With r2SCAN+rVV10 shifted to the HSE06 gap, we obtain for rubidium scandium tin chloride (RbScSnCl$_{6}$) (P312, No. 149) a direct absorption onset at α = 1 μm⁻¹ of 4.22 eV, a theoretical offset of the absorption onset above the band gap of 0.02 eV, a direct absorption onset at α = 10 μm⁻¹ of 4.22 eV, a 589 nm absorption coefficient due to k-conserving transitions of 0.00 per μm and an ideal solar cell efficiency for a 0.5 μm thick absorber with direct absorption only of 0.0 %.

Calculations on Tb(CH$_{3}$ON)$_{2}$(HCO$_{2}$)$_{3}$ (C2, No. 5) with r2SCAN shifted to the HSE06 gap (remark: 4f levels left out) yield a direct absorption onset at α = 1 μm⁻¹ of 6.51 eV, a theoretical offset of the absorption onset above the band gap of 0.05 eV, a direct absorption onset at α = 10 μm⁻¹ of 6.80 eV, a 589 nm absorption coefficient due to k-conserving transitions of 0.00 per μm and an ideal solar cell efficiency for a 0.5 μm thick absorber with direct absorption only of 0.0 %.

Calculations on V$_{2}$O$_{3}$F$_{3}$ (P1, No. 1) with r2SCAN+U shifted to the HSE06 gap yield a direct absorption onset at α = 1 μm⁻¹ of 2.86 eV, a theoretical offset of the absorption onset above the band gap of 0.00 eV, a direct absorption onset at α = 10 μm⁻¹ of 2.87 eV, a 589 nm absorption coefficient due to k-conserving transitions of 0.00 per μm and an ideal solar cell efficiency for a 0.5 μm thick absorber with direct absorption only of 6.3 %.

Calculations on Li$_{3}$Gd(BO$_{3}$)$_{2}$ (P2$_{1}$/c, No. 14) with r2SCAN shifted to the HSE06 gap yield a direct absorption onset at α = 1 μm⁻¹ of 7.11 eV, a theoretical offset of the absorption onset above the band gap of 0.29 eV, a direct absorption onset at α = 10 μm⁻¹ of 8.65 eV, a 589 nm absorption coefficient due to k-conserving transitions of 0.00 per μm and an ideal solar cell efficiency for a 0.5 μm thick absorber with direct absorption only of 0.0 %.

With r2SCAN+rVV10 shifted to the HSE06 gap, we obtain for rubidium erbium indium iodide (Rb$_{2}$ErInI$_{6}$) (R-3, No. 148) (remark: 4f levels left out) a direct absorption onset at α = 1 μm⁻¹ of 3.24 eV, a theoretical offset of the absorption onset above the band gap of 0.01 eV, a direct absorption onset at α = 10 μm⁻¹ of 3.48 eV, a 589 nm absorption coefficient due to k-conserving transitions of 0.00 per μm and an ideal solar cell efficiency for a 0.5 μm thick absorber with direct absorption only of 2.6 %.

With r2SCAN+rVV10 shifted to the HSE06 gap, we obtain for lanthanum manganese gallium selenide (La$_{3}$MnGaSe$_{7}$) (P6$_{3}$, No. 173) a direct absorption onset at α = 1 μm⁻¹ of 2.84 eV, a theoretical offset of the absorption onset above the band gap of 0.20 eV, a direct absorption onset at α = 10 μm⁻¹ of 3.18 eV, a 589 nm absorption coefficient due to k-conserving transitions of 0.00 per μm and an ideal solar cell efficiency for a 0.5 μm thick absorber with direct absorption only of 6.0 %.

With r2SCAN+rVV10 shifted to the HSE06 gap, we obtain for Rb2NaGeBr5 (Cmc21) a direct absorption onset at α = 1 μm⁻¹ of 3.62 eV, a theoretical offset of the absorption onset above the band gap of 0.63 eV, a direct absorption onset at α = 10 μm⁻¹ of 3.67 eV, a 589 nm absorption coefficient due to k-conserving transitions of 0.00 per μm and an ideal solar cell efficiency for a 0.5 μm thick absorber with direct absorption only of 0.8 %.

Calculations on KAuF6 (R-3m) with r2SCAN shifted to the HSE06 gap yield a direct absorption onset at α = 1 μm⁻¹ of 4.65 eV, a theoretical offset of the absorption onset above the band gap of 0.30 eV, a direct absorption onset at α = 10 μm⁻¹ of 5.64 eV, a 589 nm absorption coefficient due to k-conserving transitions of 0.00 per μm and an ideal solar cell efficiency for a 0.5 μm thick absorber with direct absorption only of 0.0 %.

Calculations on C$_{32}$H$_{30}$Ag$_{2}$N$_{4}$O$_{8}$ (P-1, No. 2) with r2SCAN+rVV10 shifted to the HSE06 gap yield a direct absorption onset at α = 1 μm⁻¹ of 3.25 eV, a theoretical offset of the absorption onset above the band gap of 0.49 eV, a direct absorption onset at α = 10 μm⁻¹ of 4.26 eV, a 589 nm absorption coefficient due to k-conserving transitions of 0.00 per μm and an ideal solar cell efficiency for a 0.5 μm thick absorber with direct absorption only of 3.4 %.

Calculations on thallium actinium titanium oxide (Tl$_{2}$Ac$_{2}$Ti$_{3}$O$_{10}$) (I4/mmm, No. 139) with r2SCAN+rVV10 shifted to the HSE06 gap yield a direct absorption onset at α = 1 μm⁻¹ of 4.18 eV, a theoretical offset of the absorption onset above the band gap of 1.61 eV, a direct absorption onset at α = 10 μm⁻¹ of 4.31 eV, a 589 nm absorption coefficient due to k-conserving transitions of 0.00 per μm and an ideal solar cell efficiency for a 0.5 μm thick absorber with direct absorption only of 0.1 %.

With r2SCAN+rVV10 shifted to the HSE06 gap, we obtain for Cs$_{2}$TeBr$_{4}$Cl$_{2}$ (I4/mmm, No. 139) a direct absorption onset at α = 1 μm⁻¹ of 2.99 eV, a theoretical offset of the absorption onset above the band gap of 0.37 eV, a direct absorption onset at α = 10 μm⁻¹ of 3.07 eV, a 589 nm absorption coefficient due to k-conserving transitions of 0.00 per μm and an ideal solar cell efficiency for a 0.5 μm thick absorber with direct absorption only of 4.0 %.

With r2SCAN+rVV10 shifted to the HSE06 gap, we obtain for RbTmSiSe$_{4}$ (P2$_{1}$/m, No. 11) (remark: 4f levels left out) a direct absorption onset at α = 1 μm⁻¹ of 3.32 eV, a theoretical offset of the absorption onset above the band gap of 0.54 eV, a direct absorption onset at α = 10 μm⁻¹ of 3.90 eV, a 589 nm absorption coefficient due to k-conserving transitions of 0.00 per μm and an ideal solar cell efficiency for a 0.5 μm thick absorber with direct absorption only of 2.1 %.

Calculations on K$_{2}$Sn$_{2}$Ge$_{2}$O$_{7}$ (P-3m1, No. 164) with r2SCAN shifted to the HSE06 gap yield a direct absorption onset at α = 1 μm⁻¹ of 4.06 eV, a theoretical offset of the absorption onset above the band gap of 0.75 eV, a direct absorption onset at α = 10 μm⁻¹ of 4.13 eV, a 589 nm absorption coefficient due to k-conserving transitions of 0.00 per μm and an ideal solar cell efficiency for a 0.5 μm thick absorber with direct absorption only of 0.0 %.

With r2SCAN shifted to the HSE06 gap, we obtain for K2AsOF5 (I4mm) a direct absorption onset at α = 1 μm⁻¹ of 5.66 eV, a theoretical offset of the absorption onset above the band gap of 0.08 eV, a direct absorption onset at α = 10 μm⁻¹ of 8.27 eV, a 589 nm absorption coefficient due to k-conserving transitions of 0.00 per μm and an ideal solar cell efficiency for a 0.5 μm thick absorber with direct absorption only of 0.0 %.

Calculations on C$_{7}$H$_{7}$Cl$_{2}$NO$_{2}$S (P-1, No. 2) with r2SCAN+rVV10 shifted to the HSE06 gap yield a direct absorption onset at α = 1 μm⁻¹ of 4.80 eV, a theoretical offset of the absorption onset above the band gap of 0.21 eV, a direct absorption onset at α = 10 μm⁻¹ of 4.94 eV, a 589 nm absorption coefficient due to k-conserving transitions of 0.00 per μm and an ideal solar cell efficiency for a 0.5 μm thick absorber with direct absorption only of 0.0 %.

Calculations on C14H28MnN2O12S2 (P-1) with r2SCAN+rVV10 shifted to the HSE06 gap yield a direct absorption onset at α = 1 μm⁻¹ of 6.43 eV, a theoretical offset of the absorption onset above the band gap of 1.42 eV, a direct absorption onset at α = 10 μm⁻¹ of 6.53 eV, a 589 nm absorption coefficient due to k-conserving transitions of 0.00 per μm and an ideal solar cell efficiency for a 0.5 μm thick absorber with direct absorption only of 0.0 %.